At the DFT (LDA) level, the (010) surface of MgVO3 [Cmcm] (5.1 Å film) shows an electron affinity χ of 3.85 eV.

According to DFT-PBEsol, a (010) slab of monoclinic Ga2Al2NP3 [Cm] (5.5 Å film) has an electron affinity χ of 4.81 eV.